Calculated properties

monoclinic manganese titanium selenide (Mn2TiSe4) [Cm, monoclinic] by DFT-r2SCAN -> energy of formation -1.04 eV per atom
NbVO5 [P-1] by DFT-r2SCAN -> energy of formation -2.69 eV per atom
BaAl2S2Se2 [Cccm] by DFT-HSE06 -> energy of formation -1.58 eV per atom
tetragonal Pd4Zr3P2As2 [I-42m, tetragonal] by DFT-HSE06 -> energy of formation -0.92 eV per atom